First-principles data

formula  space group  method  remark  result
CdZn2TeSe2  Cm, #8  DFT-PBEsol  doubtful  static dielectric constant κ 11.3
ZrTi2Os3  P-3m1, #164  DFT-PBEsol  -  formation energy -0.61 eV atom⁻¹